First-principles data

According to PBEsol, MgCu$_{2}$V$_{2}$O$_{8}$ (C2/m) (remark: not the ground state) has a mean density of states in a window of roughly ±0.4 eV centred on E$_{F}$ of 0.200 states/eV per atom, a spin polarization near the Fermi level of -51.85 % and a maximum local spin moment of 0.519 μ_B.
According to BLYP, a neutral S monovacancy (VS) (site 4 of 4) in Bi$_{5}$S$_{7}$ (C2/m) (36 atoms per supercell) has a mean density of states in a window of roughly ±0.4 eV centred on E$_{F}$ of 0.082 states/eV per atom.
According to HSE06, AuCuGe$_{4}$P$_{4}$ (P2/c) has a mean density of states in a window of roughly ±0.4 eV centred on E$_{F}$ of 0.241 states/eV per atom.
According to PBEsol, Pd$_{3}$CuGa$_{2}$ (Ibam) has a mean density of states in a window of roughly ±0.4 eV centred on E$_{F}$ of 0.262 states/eV per atom, a G$_{H}$ of 29.05 GPa, a Young's modulus (Voigt–Reuss–Hill average) of 82.25 GPa, a Poisson's ratio from the Hill-averaged bulk and shear moduli of 0.415, a speed of sound (longitudinal, polycrystalline) of 4.463 km s⁻¹ and a transverse acoustic velocity v$_{T}$ in polycrystalline form of 1.698 km s⁻¹.
According to PBEsol, Pb substituting for Mg (PbMg) (6-fold site) in SrMg$_{5}$ (P6/mmm) (6.67% Pb doping) has a mean density of states in a window of roughly ±0.4 eV centred on E$_{F}$ of 0.516 states/eV per atom.
At the LDA level, Ti$_{5}$Sn$_{3}$ (P6$_{3}$/mcm) shows a mean density of states in a window of roughly ±0.4 eV centred on E$_{F}$ of 0.999 states/eV per atom.
According to HSE06, a neutral Mg vacancy in MgZr3Rh4 (R-3m) (32-atom cell) has a mean density of states in a window of roughly ±0.4 eV centred on E$_{F}$ of 0.550 states/eV per atom.
At the PBEsol level, WMo$_{9}$Ge$_{6}$ (C2) shows a mean density of states in a window of roughly ±0.4 eV centred on E$_{F}$ of 0.681 states/eV per atom.
At the r²SCAN+SOC level, Bi substituting for Ta (BiTa) in alpha-Ta$_{2}$C (P$\bar{3}$m1) (1 out of 18) shows a mean density of states in a window of roughly ±0.4 eV centred on E$_{F}$ of 0.262 states/eV per atom.
According to MS-PBEl, a neutral Si monovacancy (VSi) (site 9 of 11) in Ge$_{3}$Si$_{11}$C$_{2}$ (P1) (32 atoms per supercell) has a mean density of states in a window of roughly ±0.4 eV centred on E$_{F}$ of 0.136 states/eV per atom.
At the LDA (VWN) level, Mn substituting for Ni (MnNi) (next to 12 Ni) in Ni$_{7}$Sn (Fm$\bar{3}$m) (1 out of 28) shows a mean density of states in a window of roughly ±0.4 eV centred on E$_{F}$ of 1.498 states/eV per atom, a spin polarization near the Fermi level of -11.20 % and a maximum local spin moment of 2.905 μ_B.
At the r2SCAN level, Hf$_{3}$Co$_{2}$Si$_{2}$Ge (Cmc2$_{1}$) shows a mean density of states in a window of roughly ±0.4 eV centred on E$_{F}$ of 0.687 states/eV per atom and a mixing energy relative to Hf$_{3}$Co$_{2}$Si$_{3}$ and Hf$_{3}$Co$_{2}$Ge$_{3}$ in the Cmcm structure of 18.24 meV/atom.